Q: What does DFT (PBE) give for the (110) surface of Ge2N2O (space group Imm2) (11.8 Å film)?
A: The ⟨dNN⟩ is 1.801 Å, the distance between the top and bottom atomic planes of the slab is 10.08 Å and the smallest interatomic separation is 1.749 Å.

Q: What does PBE+D3(BJ) give for a sheet of WMoS2Se2 (space group Cm) (1 layer)?
A: The valence band maximum below the vacuum level is 5.5 eV.

Task: estimate the DFT (PBEsol) result for the point defect Bi_Ge (site 1 of 2) in Si5CGe4 (space group Imm2) (25% Bi).
Answer: a 3.912 Å, lattice parameter b 19.07 Å, lattice constant c 5.361 Å, mean distance between the dopant and its 4 nearest neighbours 2.673 Å and volumetric strain based on volume per atom 7.140 %

Q: What does r2SCAN meta-GGA give for NaBi (space group P4/mmm)?
A: The density of states within about 0.4 eV of the Fermi energy is 0.357 states/eV per atom.